compound & system & theory & remark & result \\
\hline
freestanding (001)-oriented ZrO$_2$ thin film 12 cation layers thick, cut from the ferroelectric orthorhombic Pca2_1 phase & polar axis c, with 1 × (F⁻ added on the positive face and O replaced by F on the negative face) per 27 Å² cell & r2SCAN+rVV10 & not checked against measurements & percentage change from bulk in the separation of cation layers 7 and 8 (labelled from the positively polarised face) -0.1 %; percentage change from bulk in the separation of cation layers 8 and 9 (labelled from the positively polarised face) 0.0 %; percentage change from bulk in the separation of cation layers 9 and 10 (labelled from the positively polarised face) -0.2 %; percentage change from bulk in the separation of cation layers 10 and 11 (labelled from the positively polarised face) 0.6 %; percentage change from bulk in the separation of cation layers 11 and 12 (labelled from the positively polarised face) -1.0 % \\
freestanding (011)-oriented monoclinic Hf$_{0.5}$Zr$_{0.5}$O$_2$ (P21/c) thin film with a thickness of 8 cation layers & Hf and Zr in alternate planes, at -1.5% biaxial strain, bare & r2SCAN+rVV10 & this method missed its lab check & interlayer relaxation between cation layers 7 and 8 relative to the bulk (numbered from the surface with the higher vacuum level) -9.5 % \\
a free-standing (101) film of 8 cation layers cut from polar orthorhombic (Pca21) HfO2 & polar axis c, with 1 × (O added as a peroxide) on each face per 36 Å² cell & r2SCAN+rVV10 & not checked against measurements; it may have no barrier to the lower form; only metastable & percentage change from bulk in the separation of cation layers 7 and 8 (labelled from the positively polarised face) -11.0 % \\